| formula | system | theory | remark | lower bound on log10(r_uptake on Ru(0001) / r_uptake on SnO2) at 150 °C | lower bound on log10(r_uptake on Ru(0001) / r_uptake on SnO2) at 250 °C | lower bound on log10(r_uptake on Ru(0001) / r_uptake on SnO2) at 350 °C | orders of magnitude by which uptake on Ru(0001) is faster than on SnO2 at 150 °C, upper limit | orders of magnitude by which uptake on Ru(0001) is faster than on SnO2 at 250 °C, upper limit | orders of magnitude by which uptake on Ru(0001) is faster than on SnO2 at 350 °C, upper limit |
|---|---|---|---|---|---|---|---|---|---|
| bare Ru(0001) versus hydroxylated rutile SnO2(110), with 4.7 terminal OH and 4.7 bridging OH per nm² | initial uptake of RuO4 with no inhibitor, precursor partial pressure 10 Pa | transition-state theory on rev-vdW-DF2//r²SCAN+rVV10 (no better than guessing on published processes) | this method missed its lab check on sticking probabilities; first steps on ideal surfaces, not a film's selectivity; the limits are for a further step that takes 1 s or no time; this approach missed its lab check on selectivity; uptake on Ru(0001) may be too high | 14.2 | 12.3 | 11.0 | 26.7 | 24.9 | 23.6 |